- Ca2Ni5B4 in C2/m, no. 12: r²SCAN elastic stiffness C44 60.1 GPa, elastic stiffness C55 47.6 GPa, elastic stiffness C66 104 GPa, elastic stiffness C15 30.2 GPa, elastic stiffness C25 -9.9 GPa, elastic stiffness C35 6.3 GPa
- TeSeF in P-1, no. 2: r2SCAN+rVV10 minimum tellurium–fluorine bond distance d_min 2.12 angstrom, minimum tellurium–selenium bond distance d_min 2.55 angstrom